Simulation summary

* (100)-(2×1) Si0.5Ge0.5 with one F on each dimer atom, etch step F2(g) → F (on a further Si) + F (on its neighbour Ge and a further Si), with the surface's Ge-Si parted (the first reaction of F2 near the Ge-Ge back bond of (*Ge)2GeF2; once the site has reacted with 1 F2), 1.22 nm² cell: r²SCAN+rVV10 (remark: one random arrangement of the alloy; the saddle may be that of another motion) F-F distance at the transition state, a bond that the reaction breaks 1.41 Å, lower bound for the TS imaginary mode (magnitude) 62 1/cm
* 4H-SiC(000-1), with one F on each top C atom, etch step F2(g) → F (near the surface, with no covalent bond to it) + F (on its neighbour Si), with the surface's C-Si parted (the first reaction of F2 near the C-Si back bond of (*Si)3CF), 0.98 nm² cell: r²SCAN+rVV10 (remark: on the hexagonally stacked one of this polytype's two terraces) F-F distance at the transition state, a bond that the reaction breaks 1.63 Å, lower bound for the TS imaginary mode (magnitude) 358 1/cm
* F-terminated Si(100)-(2×1), one F per dimer atom, etch step F2(g) → F (on a further Si) + F (on its neighbour Si and the site's own Ge), with the surface's Si-Ge (the named bond) parted (the first reaction of F2 near the Ge-Si back bond of (*Si)2(*SiF)GeF; Ge in place of the reacting Si atom), 1.18 nm² cell: r²SCAN+rVV10 F-F distance at the transition state, a bond that the reaction breaks 1.43 Å, lower bound for the TS imaginary mode (magnitude) 150 1/cm
* (110)-oriented rutile TiO2 with a bare surface, etch step F2(g) → F (on 1 O) + F (on 1 Ti) (F2 breaking its F-F bond), 1.15 nm² cell: r²SCAN+rVV10 (remark: sensitive to the slab's thickness) F-F distance at the transition state, a bond that the reaction breaks 1.45 Å, lower bound for the TS imaginary mode (magnitude) 93 1/cm